First-principles data

## Sc$_{6}$Ge$_{2}$PSe$_{3}$ (C2/m, monoclinic)
DFT-r2SCAN results
unscreened plasma energy of free electrons: 3.22 eV
least unscreened plasma energy over polarisations: 2.99 eV
lowest plasmon: 17.68 eV
interband onset: 0.49 eV
sunlight absorbed by an opaque piece: 59 %
daylight through a 10 nm film: 38 %

## ordered Ba$_{0.5}$Sr$_{0.5}$Au (P4/mmm, tetragonal)
DFT-r2SCAN results
unscreened plasma energy of free electrons: 4.89 eV
lowest plasmon: 9.35 eV
plasmonic quality −ε1/ε2 at 633 nm: 0.56
sunlight absorbed by an opaque piece: 43 %
daylight through a 10 nm film: 60 %
width of hyperbolic range: 0.00 eV

## Nb12IrSn3 (Pmmm)
DFT-r2SCAN results
unscreened plasma energy of free electrons: 2.36 eV
least unscreened plasma energy over polarisations: 2.07 eV
lowest plasmon: 19.67 eV
plasmonic quality −ε1/ε2 at 633 nm: 0.22
sunlight absorbed by an opaque piece: 36 %
daylight through a 10 nm film: 16 %

## NiPdPtZn (I$\bar{4}$m2, tetragonal)
DFT-r2SCAN results
unscreened plasma energy of free electrons: 5.57 eV
least unscreened plasma energy over polarisations: 5.28 eV
plasmonic quality −ε1/ε2 at 633 nm: 0.13
sunlight absorbed by an opaque piece: 35 %
daylight through a 10 nm film: 17 %
width of hyperbolic range: 0.00 eV